First-principles data

| Formula | Case | Functional | Remark | Result |
|---|---|---|---|---|
| low-density non-crystalline InGaZnO4 (mass density 4.75 g/cm³) | Zn atom (bonded to 3 O at 1.80 to 1.97 Å), defect-free, quenched sample 6 | LAK on r2SCAN geometries | such values missed their lab check; a learned potential made the glass | ⁶⁷Zn NMR quadrupolar coupling parameter C_Q 52.3 MHz |
| amorphous oxide of In and Zn in the atomic ratio 1:3 | Zn atom (bonded to 4 O at 1.89 to 2.05 Å), defect-free, quenched sample 4 | r2SCAN | such values missed their lab check; a learned potential made the glass | ⁶⁷Zn NMR quadrupolar coupling parameter C_Q 23.7 MHz; electric-field-gradient (EFG) asymmetry η 0.31 |
| amorphous In-Ga-Zn oxide (In:Ga:Zn = 4:2:3) | Zn atom (bonded to 4 O at 1.94 to 2.08 Å), defect-free, quenched sample 6 | r2SCAN | such values missed their lab check; a learned potential made the glass | ⁶⁷Zn NMR quadrupolar coupling parameter C_Q -20.8 MHz; electric-field-gradient (EFG) asymmetry η 0.19 |
| amorphous In-Ga-Zn oxide (In:Ga:Zn = 5:1:6) | Zn atom (bonded to 4 O; 2.64 Å from the defect) at an O vacancy (charge 0; the missing O was bonded to 2 In and 2 Zn; nearest metals In at 1.4 Å, Zn at 2.2 Å, Zn at 2.6 Å, Zn at 2.6 Å and In at 2.7 Å) | r2SCAN | such values missed their lab check; a learned potential made the glass | ⁶⁷Zn NMR quadrupolar coupling parameter C_Q 19.9 MHz; electric-field-gradient (EFG) asymmetry η 0.37 |
| In-Ga-Zn oxide (amorphous, 1:3:6 metal atomic ratio) | Zn atom (bonded to 5 O; 3.93 Å from the defect) at an O vacancy (charge 0; the missing O was bonded to 2 Ga and 2 Zn; nearest metals Ga at 1.4 Å, Ga at 1.6 Å, Zn at 2.1 Å, Zn at 2.5 Å and Zn at 3.3 Å) | HSE06 on r2SCAN geometries | such values missed their lab check; a learned potential made the glass | ⁶⁷Zn NMR quadrupolar coupling parameter C_Q -21.2 MHz |
| In-Ga-Zn oxide (amorphous, 1:1:4 metal atomic ratio) | Zn atom (bonded to 3 O and 1 H; to 4 O without the defect; 1.73 Å from the defect) at an O vacancy holding two H (charge 0; as two H on metals; the missing O was bonded to 1 Ga and 2 Zn; nearest metals Zn at 1.8 Å, Zn at 1.9 Å, Ga at 2.4 Å, Zn at 3.3 Å and Ga at 3.3 Å) | LAK on r2SCAN geometries | such values missed their lab check; a learned potential made the glass | ⁶⁷Zn NMR quadrupolar coupling parameter C_Q -15.9 MHz |
| amorphous oxide of In and Zn in the atomic ratio 1:5 | Zn atom (bonded to 4 O at 1.91 to 2.11 Å) (the lower in coupling of 2 such), defect-free, quenched sample 2 | r2SCAN with semicore states | such values missed their lab check; a learned potential made the glass | ⁶⁷Zn NMR quadrupolar coupling parameter C_Q -19.8 MHz |
| In-Ga-Zn oxide (amorphous, 1:1:2 metal atomic ratio) | Zn atom (bonded to 4 O; 2.41 Å from the defect) at interstitial H (charge -1; as a hydroxyl; nearest metals Zn at 2.3 Å, Zn at 2.4 Å, In at 2.5 Å, Ga at 2.6 Å and Ga at 2.8 Å) | HSE06 on r2SCAN geometries | such values missed their lab check; a learned potential made the glass; it may ionize in a larger cell; metals trap two of the electrons, and in HSE06 such forms are almost never as stable as charge +1 | ⁶⁷Zn NMR quadrupolar coupling parameter C_Q 18.5 MHz |